According to HSE06, monoclinic K4TlInCl6 (space group No. 12) ((010) plane strained biaxially by +1.5%, remaining dimensions unchanged) has a calculated energy gap of 4.3 eV.
According to PBEsol, orthorhombic Zr3Se (space group No. 63) (remark: without LO-TO splitting) has a top zone-centre optical mode of 234 cm-1.
According to PBEsol, rhombohedral RbLaS2 (space group No. 166) (cell parameters taken from RbLaSe2) has a static dielectric constant of 16.
At the HISS level, monoclinic Y4BSeS2 (space group No. 10) shows a calculated energy gap of 0.0 eV.
According to rVV10, CBr3F (space group Pnma) has an atomic volume of 25 A^3/atom.
According to HSE06, cubic Ag3BiO4 (space group No. 215) has a density of states N(E) averaged over approximately E_F ± 0.2 eV of 0.260 states/eV per atom.
At the PBEsol level, hexagonal CaCu3Si2 (space group No. 191) shows a single-crystal elastic constant C33 of 250.4 GPa, a single-crystal elastic constant C44 of 55.62 GPa, a Poisson's ratio (Voigt–Reuss–Hill average) of 0.275, a polycrystalline longitudinal sound velocity of 5.769 km/s, a transverse acoustic velocity v_T in polycrystalline form of 3.215 km/s and a Debye temperature (elastic) of 433.9 K.
At the r2SCAN level, W3Se4 (space group P63/m) shows an incompressibility of 69 GPa.
According to rVV10, C7H4F2Se (space group P21/m) (at 1 GPa) (remark: doubtful: the cell isn't fully relaxed) has an effective mass of electrons of 1.13 mₑ.
At the PBEsol level, Ti2VMo2 (space group R-3m) (at 2 GPa) shows an atomic volume of 15 A^3/atom.
According to optPBE-vdW, rhombohedral LuAlH6 (space group No. 166) (remark: doubtful) has a direction-averaged hole mass m_h (harmonic mean) of 0.472 mₑ.
At the PET-OMAD-S (machine-learned potential) level, rhombohedral CaInBr3 (space group No. 160) shows an incompressibility of 17 GPa.